First-principles data

1. MoNbAl6 (space group Cmmm): LAK formation energy -0.41 eV/atom